First-principles data

Within r²SCAN+rVV10 shifted to the HSE06 gap, CuLa2CsSe4 (Cmcm) is found to have a real part of the refractive index for E ∥ a at 589 nm of 2.67, a n (E ∥ b, λ = 589 nm) of 2.56 and a RI at 589 nm (along c) of 2.76.

AgCsGeF6 (P312) was studied in r²SCAN shifted to the HSE06 gap, where its index of refraction at 589 nm for light polarized perpendicular to the c-axis equals 1.43 and its RI at 589 nm (along c) equals 1.42.